bare a-Al2O3, reacted SiH2Cl2 (split into ClH2Si (on O) and Cl (on Al)), coverage 0.90 per nm² | r2SCAN on r2SCAN+rVV10 geometries (remark: one small patch, and a learned potential made the glass; other products may be lower) | shift of the vacuum level by the adsorbate (relative to the adsorbate-free surface) 0.15 eV
polar orthorhombic (Pca21) HfO2, clamped to the polar phase's (101) plane at +3% biaxial strain, in its own lowest orientation | r2SCAN+rVV10 | mean Bader charge of Hf 2.74 e | mean Bader charge of O -1.37 e
diffusion of the Ti self-interstitial along the coincidence interface of C54 TiSi2(001) with Si-terminated 3C-SiC(111), matched at 3:7 surface cells, rotated by 10.7°, SiC strained by 1.6% and 1%, with a the shortest axis and c the longest | RPBE (remark: the same calculation in r2SCAN missed its lab check; an idealized interface) | segregation energy from the same defect in bulk TiSi2 (negative if bound) -1.97 eV
cluster of 2 Sb atoms on Mo(110) precovered with 0.5 ML of O at threefold sites in a (2×1) pattern, lowest form found, including any reaction with the surface | r2SCAN+rVV10 (remark: it reacts with the surface, and a lower structure may well be missing) | shortest Sb-Sb distance within the cluster 3.40 Å | shortest distance to a surface Mo atom 2.71 Å | net Bader charge on the cluster -0.31 e | net Hirshfeld spin moment on the cluster 0.0 μB | adhesion energy against the free cluster frozen in this shape (positive if bound) 6.07 eV
Cu(hfac)(cod) adsorbed on Al-terminated θ-CuAl2(001) precovered with 21.9 Cu per nm², 1.83 nm² cell, cod: 1,5-cyclooctadiene, hfac: hexafluoroacetylacetonate | RPBE//rev-vdW-DF2 (remark: the same calculation in rev-vdW-DF2 missed its lab check on clean surfaces; the surface itself rearranges; the layer rearranges into a lower form than its reference; an adsorbed state may be short-lived; it may split as it lands; the layer is metastable) | adsorption energy (negative if bound) 0.22 eV
the gas-phase dissociative electron attachment e⁻ + SbH2(NiPr2) → SbH(NiPr2) + H⁻ | r2SCAN-D4//ωB97X-D3(BJ) (remark: not checked against measurements) | thermochemical threshold energy at 0 K 1.80 eV
I/Al(100) with 12.6 I atoms nm⁻² adsorbed on the originally clean surface, reaction I(g) → I(surface), 1.27 nm² cell | r2SCAN+rVV10 (remark: this method missed its lab check; a lower structure may exist; a rebuilt layer, which a real surface needn't reach) | mean reaction energy (from zero up to this coverage) -2.34 eV
reaction MoH2(cyclo[CCHCHCHCH])(Cp)* → MoH2(Cp)* + cyclo[CCHCHCHCH]* on Mo/N-terminated β-Mo2N(001) | harmonic transition-state theory on rev-vdW-DF2 (remark: this method missed its lab check on barriers; an adsorbate's ring lies on the surface, and has nearly left its metal) | log10 of the forward rate constant in s⁻¹ (200 °C) 11.2 | log10 of the forward rate constant in s⁻¹ (300 °C) 11.6 | log10 of the forward rate constant in s⁻¹ (400 °C) 11.9